Calculated properties

GaCmO3 [Pnma, orthorhombic]; r2SCAN; nearest neighbours (Ga–O) 1.98 Å; nearest neighbours (Cm–O) 2.34 Å
FeLuO3Rb [Cmcm, orthorhombic]; r2SCAN+U; electron mass (along c) 0.53 m_e; electron mass (along a) 0.59 m_e; electron mass (along b) 0.60 m_e